Zn2HgCd5Se8 (P3m1, No. 156) by mBJ => hole mass (harmonic mean over directions) 0.456 m_e
GaIn2As3 (I-4m2, No. 119), (001) plane strained biaxially by -1.2% by PBE+D4 (remark: without LO-TO splitting) => top optical phonon 237 cm⁻¹